Computed values

Within r²SCAN, the ZrO2/Sr3Ru interface (remark: a learned potential made the glass; this method failed a lab check: effective work function on HfO₂) is found to have an eWF of 3.556 eV.
the Cd–Ga2AsP (110) interface was studied in r²SCAN, where its interface energy equals 0.72 J/m².
the polar orthorhombic hafnia-structured HfO2 (210)/Tl (0001) interface was studied in r²SCAN+rVV10 with HSE06 band edges, where its ΦBn equals 2.25 eV.
a W (100) [Im-3m]/tetragonal Ba4As2O (001) stack was studied in r²SCAN+rVV10 (remark: this method failed a lab check: work of separation), where its ideal work of separation equals 1.74 J/m².
the ZrO2/Ba3Ir interface was studied in r²SCAN (remark: a learned potential made the glass; this method failed a lab check: effective work function on HfO₂), where its eWF equals 3.563 eV.
Within r²SCAN, the ZrO2/largely disordered Ca3Cr interface, interfacial oxygen 7 nm⁻² (remark: a learned potential made the glass) is found to have a vacuum WF of the gate electrode with the dielectric removed of 2.961 eV.
a cubic VN (100)/cubic BAs (110) stack was studied in r²SCAN+rVV10, where its shortest interfacial contact distance equals 2.37 Å and its interfacial dipole shift equals -1.50 eV.
amorphous Ca0.5Si0.5O0.91N0.39 on GaN was studied in r²SCAN with hybrid band edges (remark: a learned potential made the glass), where its ΔEv (barrier for holes) equals 0.097 eV.